Compound & Symmetry & Case & measured & Method & Remark & Result \\
\hline
(010) Li$_2$TaNbO$_6$ surface & Amm2 & 13.1 Å thin film & - & HSE06@PBE & - & EA 3.48 eV \\
Nb$_4$C$_3$N & Pm$\bar{3}$m & - & - & GGA-PBE & - & density of states within about 0.4 eV of the Fermi energy 0.404 states/eV per atom \\
GaAl3N4 & Pm & neutral N interstitial, 32-atom cell & - & GGA-PBEsol & - & net spin magnetisation per cell 1 Bohr magnetons; maximum local spin moment 0.388 Bohr magnetons \\
(100) YAlO$_3$ surface & Pnma & 8.0 Å thin film & - & PW91 & doubtful: it includes the strain energy of another functional's geometry & γ$_{surf}$ 1.54 J/m^2 \\
WCTe & Cmc2$_1$ & free-standing 2D crystal, 1 layer thick & - & DFT-LDA & - & calculated bandgap energy 0.00 eV \\
(11$\bar{2}$0) In$_2$Al$_3$Sb$_5$ surface & R3m & 9.0 Å thin film & - & GGA-PBE & - & γ$_{surf}$ 0.42 J/m^2 \\
(0001) Co$_3$Ru surface & P6$_3$/mmc & 4.0 Å thin film & - & GGA-PBEsol & - & calculated bandgap energy 0.00 eV \\
alpha-cristobalite GeO2 & P41212 & - & GeO2 (amorphous): optical gap = 5.63 eV & r²SCAN & - & calculated bandgap energy 4.20 eV \\
zinc-blende CdTe & F-43m & P substituting for Te, 1 in 16 & - & PBE+rVV10L & doubtful: it includes the strain energy of another functional's geometry & ΔE$_{sub}$ 1.40 eV \\
GeBiSbTe4 & R3m & atomically thin sheet, 1 ML & bulk GeBiSbTe4 (trigonal, R-3m): band gap = 0.2 eV & rev-vdW-DF2 & - & calculated bandgap energy 0.39 eV \\
Ni2ZnCu & Fm-3m & (110) surface, 6.0 Å film & - & GGA-PBE & doubtful & density of states within about 0.2 eV of the Fermi energy 0.613 states/eV per atom \\
GaAlSb$_2$ & R3m & Pb-on-Al substitution (PbAl), substituted fraction x = 1/7 & - & GGA-PBEsol & - & lattice parameter a 4.381 Å; unit-cell parameter c 21.42 Å; average distance from the dopant site to its 4 nearest neighbors 2.925 Å; relative change in mean atomic volume 2.819 % \\
RuCo2 & P-3m1 & - & - & WC & not the ground state & magnetization M 0.86 μB per atom \\
NaInF$_4$ & R$\bar{3}$m & - & - & GGA-PBE & - & B$_0$ 61 GPa \\
(111) L12-ordered Fe$_3$Pt surface & - & 8.5 Å thin film & - & GGA-PBE & - & work function Φ 4.74 eV \\
Ge4Se3S & - & sheet & - & HSEsol & - & valence band maximum below the vacuum level 4.55 eV \\
SnCSi$_6$ & R3m & - & - & DFT-LDA & - & density of states within about 0.4 eV of the Fermi energy 0.145 states/eV per atom \\
PdNi$_2$ & P$\bar{3}$m1 & neutral Ni vacancy (VNi), periodic cell with 27 atoms & - & GGA-PBEsol & - & density of states within about 0.4 eV of the Fermi energy 1.497 states/eV per atom; spin polarization near the Fermi level -61.43 %; net spin magnetisation per cell 14.24 Bohr magnetons; maximum local spin moment 0.782 Bohr magnetons \\
RbAu & Pm$\bar{3}$m & Cd-on-Au substitution (CdAu), substituted fraction x = 1/16 & - & r²SCAN & - & lattice parameter a 4.112 Å; average distance from the dopant site to its 8 nearest neighbors 3.712 Å; relative change in mean atomic volume 0.993 % \\
Au2O3 & Fdd2 & (010) surface, 12.8 Å film & - & PBE+D4 & - & calculated bandgap energy 0.26 eV \\
(100) Ti$_2$SiGe$_3$ surface & C2 & 4.3 Å thin film & - & GGA-PBEsol & - & work function Φ 4.47 eV \\
MoPI & P6$_3$mc & free-standing 2D crystal, 4 ML & - & DFT-LDA & doubtful & work function Φ 5.38 eV \\
(100) epsilon-Cu$_3$Sn surface & Pmmn & 4.3 Å thin film & - & GGA-PBE & doubtful: it includes the strain energy of another functional's geometry & γ$_{surf}$ 1.04 J/m^2 \\
Sb$_8$S$_6$TeSe$_5$ & Pm & - & - & r²SCAN & doubtful: it includes the strain energy of another functional's geometry & excess enthalpy over a mechanical mixture of P21/m Sb$_4$S$_3$Se$_3$ and P21/m Sb$_4$S$_3$Te$_3$ 3.461 meV/atom \\